Simulation summary

crystal & space group & system & functional & remark & result \\
\hline
1T-TiSe2 & - & - & DFT-LDA & - & mean density of states in a window of roughly ±0.4 eV centred on EF 0.342 states/eV per atom \\
Ru & - & thin film exposing the (0001) face, about 9 Å thick, with Mo for the outermost Ru & GGA-PBE & - & average nearest-neighbor distance 2.644 Å; geometric thickness (center to center of the outermost atoms) 6.506 Å; nearest-neighbor distance between a substituted site and the rest of the film 2.644 Å \\
Ge5 Si4 Sn1 & No. 8 & point defect As_Ge (next to 4 Si), 1 in 15 & GGA-PBEsol & doubtful & unit cell dimension b 20.04 Å \\
Ga5AlP2As4 & R3 & neutral As vacancy (next to 1 Al and 3 Ga), 24-atom cell & GGA-PBEsol & - & calculated occupied-unoccupied gap 0.000 eV \\
S1 Se1 Zn2(10-10) & No. 186 & 10.3 Å film & Stillinger-Weber (force field) & - & surface energy per unit area 0.90 J/m² \\
Al1 Cu2 Ga1 Se4 & No. 82 & - & GGA-PBE & - & unit cell dimension a 5.663 Å; unit cell dimension c 11.19 Å \\
In1 N2 Sc1(11-20) & No. 166 & 8.2 Å film & HSE & - & ionization potential (IP) 4.31 eV \\
GaAl4As5 & Cm & - & GGA-PBEsol & - & formation enthalpy -0.41 eV atom⁻¹ \\